1. 4H-SiC [P63mc], Ga on Si's site next to Sc on Si's site, 4H polytype, charge -1, spin 1/2, on the hexagonal site of Si and the quasi-cubic site of Si, about Cs symmetry, nucleus: Si with 4 C at 1.87 to 1.89 Å, 4.51 Å from the atom with the most spin, mean of 2 alike: r²SCAN on HSE06 geometries (remark: the isotropic part lacks core polarization) isotropic ²⁹Si hyperfine coupling a -4.85 MHz, axial ²⁹Si hyperfine coupling b (A∥ = a + 2b) -1.94 MHz